crystal	symmetry	case	functional	remark	result
tetragonal PbTiO3	P4mm	-1.5% uniaxial strain along [001]	SevenNet-0 (machine-learned potential)	-	energy relative to the unstrained cell 0.217 meV/atom; uniaxial stress, positive in tension -0.307 GPa
ordered Hg0.5Zn0.5Te	No. 160	shear strain of +4.5% between the [1-100] and [0001] directions	DFT (PBEsol)	-	energy relative to the unstrained cell 3.125 meV/atom; shear stress 0.714 GPa
Sn2GeSe3	P-3m1	+3% shear strain between [11-20] and [0001]	RPBE	-	energy relative to the unstrained cell 3.307 meV/atom; shear stress 1.263 GPa
NaLaZr2O6	No. 44	-1% uniaxial deformation along [010]	PET-MAD-S 1.6 (machine-learned potential)	-	energy relative to the unstrained cell 1.028 meV/atom; uniaxial stress, positive in tension -2.468 GPa
scandium aluminate (ScAlO3)	No. 12	-3% uniaxial deformation along [010]	MACE-MPA-0 (machine-learned potential)	-	energy relative to the unstrained cell 8.985 meV/atom; uniaxial stress, positive in tension -9.217 GPa
rock-salt chromium mononitride	No. 225	uniaxial [111] strain of -3%, laterally clamped	SevenNet-0 (machine-learned potential)	not the ground state	energy relative to the unstrained cell 2.078 meV/atom; uniaxial stress, positive in tension -1.740 GPa
LiBiTi2O6	No. 25	uniaxial [100] strain of +2.4%, laterally clamped	DFT (PBE)	-	energy relative to the unstrained cell 3.291 meV/atom; uniaxial stress, positive in tension 3.513 GPa
ordered Ge0.25Si0.75O2	No. 81	+2% uniaxial deformation along [100]	DFT (PBEsol)	-	energy relative to the unstrained cell 0.706 meV/atom; uniaxial stress, positive in tension 1.157 GPa
ordered NiGe0.25Si0.75	No. 146	biaxial ε∥ = -2.4%, (0001) plane	PET-OMat-S (machine-learned potential)	-	energy relative to the unstrained cell 7.956 meV/atom; mean in-plane stress, positive in tension -4.522 GPa
β-quartz silicon dioxide	-	biaxially strained by +2% in the (0001) plane, cell otherwise fixed	DFT (PBE)	-	energy relative to the unstrained cell 9.151 meV/atom; mean in-plane stress, positive in tension 5.427 GPa
Li2TaNbO6	R3	+2.25% biaxial strain in the (10-10) plane	MACE-MPA-0 (machine-learned potential)	-	energy relative to the unstrained cell 4.550 meV/atom; mean in-plane stress, positive in tension 2.433 GPa
SnGeO4	Cmmm	+1.6% uniaxial strain along [100]	PET-MAD-S 1.6+D3(BJ) (machine-learned potential)	-	energy relative to the unstrained cell 3.100 meV/atom; uniaxial stress, positive in tension 5.768 GPa
Sr2SnTiO6	No. 87	biaxial ε∥ = -1.5%, (100) plane	rigid-ion Morse (force field)	doubtful	energy relative to the unstrained cell 6.045 meV/atom; mean in-plane stress, positive in tension -5.187 GPa
sinoite (disilicon dinitride oxide)	-	biaxially strained by +3.6% in the (010) plane, cell otherwise fixed	PBE+D4	-	energy relative to the unstrained cell 32.27 meV/atom; mean in-plane stress, positive in tension 12.03 GPa
Lu2ScIn9	No. 164	biaxial ε∥ = -1.6%, (11-20) plane	PET-OMAD-S (machine-learned potential)	-	energy relative to the unstrained cell 3.541 meV/atom; mean in-plane stress, positive in tension -1.619 GPa
ordered Mg0.25Zn0.75Se	No. 156	biaxial ε∥ = +3%, (0001) plane	DFT (LDA)	-	energy relative to the unstrained cell 14.59 meV/atom; mean in-plane stress, positive in tension 3.413 GPa
SnSi5C6	No. 156	-1.5% uniaxial deformation along [0001]	GFN1-xTB (tight binding)	-	energy relative to the unstrained cell 3.288 meV/atom; uniaxial stress, positive in tension -6.103 GPa
Cs4SeS4	No. 215	biaxial ε∥ = +3%, (111) plane	PET-MAD-S 1.6 (machine-learned potential)	-	energy relative to the unstrained cell 4.585 meV/atom; mean in-plane stress, positive in tension 0.646 GPa
ordered Mg0.25Zn0.75O	No. 8	shear strain of +3.6% between the [010] and [100] directions	PET-MAD-S 1.6 (machine-learned potential)	-	energy relative to the unstrained cell 1.964 meV/atom; shear stress 1.490 GPa
HfSi3O8	No. 5	uniaxial [001] strain of +1.6%, laterally clamped	PET-OMAD-S (machine-learned potential)	-	energy relative to the unstrained cell 0.539 meV/atom; uniaxial stress, positive in tension 0.597 GPa
stannite CZGSe	No. 121	biaxial ε∥ = -1.5%, (001) plane	PET-OMAD-S (machine-learned potential)	-	energy relative to the unstrained cell 2.369 meV/atom; mean in-plane stress, positive in tension -1.188 GPa
ordered GaP0.875Sb0.125	No. 8	uniaxial [010] strain of +4.5%, laterally clamped	DFT (PBE)	-	energy relative to the unstrained cell 17.00 meV/atom; uniaxial stress, positive in tension 5.415 GPa
platinum(IV) sulfide (PtS2)	No. 164	+3% uniaxial deformation along [1-100]	optB88-vdW	-	energy relative to the unstrained cell 8.283 meV/atom; uniaxial stress, positive in tension 4.821 GPa
MgSnGe2Sb4	No. 8	uniaxial [010] strain of +3%, laterally clamped	MACE-MPA-0 (machine-learned potential)	-	energy relative to the unstrained cell 4.598 meV/atom; uniaxial stress, positive in tension 1.721 GPa
PbFe2ZrO6	No. 146	uniaxial [0001] strain of +2%, laterally clamped	SevenNet-0 (machine-learned potential)	-	energy relative to the unstrained cell 2.446 meV/atom; uniaxial stress, positive in tension 3.139 GPa
sodium niobium oxide (NaNbO3)	No. 161	-0.75% uniaxial deformation along [0001]	SevenNet-0 (machine-learned potential)	-	energy relative to the unstrained cell 0.307 meV/atom; uniaxial stress, positive in tension -1.038 GPa
ordered Ge0.6Si0.4	No. 160	biaxially strained by +3% in the (100) plane, cell otherwise fixed	GFN1-xTB (tight binding)	-	energy relative to the unstrained cell 21.15 meV/atom; mean in-plane stress, positive in tension 4.364 GPa
YScAlN3	P3m1	+1% biaxial strain in the (0001) plane	DFT (PBE)	-	energy relative to the unstrained cell 3.037 meV/atom; mean in-plane stress, positive in tension 4.221 GPa
tungsten disulphide (WS2)	No. 194	biaxial ε∥ = -2%, (0001) plane	PBE+D3(BJ)	-	energy relative to the unstrained cell 13.71 meV/atom; mean in-plane stress, positive in tension -6.527 GPa
ordered GaAs0.2Sb0.8	No. 160	biaxial ε∥ = -1%, (10-10) plane	PET-MAD-S 1.6 (machine-learned potential)	-	energy relative to the unstrained cell 1.835 meV/atom; mean in-plane stress, positive in tension -1.095 GPa
B-type scandia	No. 12	uniaxial [001] strain of +4.5%, laterally clamped	MACE-MPA-0 (machine-learned potential)	-	energy relative to the unstrained cell 20.82 meV/atom; uniaxial stress, positive in tension 11.84 GPa
ordered Sn0.5Ge0.5Bi2Se4	-	sheet, under an in-plane biaxial strain of +1%	PET-OMat-S+D3(BJ) (machine-learned potential)	-	energy relative to the unstrained cell 0.931 meV/atom; mean in-plane stress, positive in tension 0.717 N/m